Calculated properties

Compound & Space group & System & Functional & Result \\
\hline
LiSnBr₃ & P2₁/m & - & HISS & calculated band gap 3.55 eV \\
Ca₃Cu₆As₃Sb₂P & P31m & - & DFT-PBEsol & density of states within about 0.4 eV of the Fermi level 0.524 states/eV per atom \\
RuCo4Ni3 & Pmm2 & (110) surface, 6.1 Å film & PET-OMat-S (machine-learned potential) & surface energy 2.08 J/m2 \\
CsRbPdSe₂(100) & Imm2 & t_film = 15.3 Å & HISS & electron affinity 2.12 eV \\
LaPdGa & P-6m2 & Hg substituting for Ga, 1 in 12 & DFT (LDA) & density of states within about 0.4 eV of the Fermi level 0.770 states/eV per atom \\
low-cristobalite beryllium fluoride(001) & - & t_film = 5.0 Å & DFT-HSE06 & calculated band gap 9.21 eV \\
Sb₄TeSe₅ & Cm & - & r2SCAN+D3(BJ) & density 5.974 g/cm³; mean distance to the nearest neighbour 2.836 Å; lattice constant a 19.75 Å; lattice constant b 4.068 Å; lattice constant c 7.037 Å; β of the conventional cell 96.96 ° \\
ZrMoSeTe₃ & P3m1 & Sb_Te (site 3 of 3), 1/12 substitution & DFT-HSE06 & density of states within about 0.4 eV of the Fermi level 0.287 states/eV per atom \\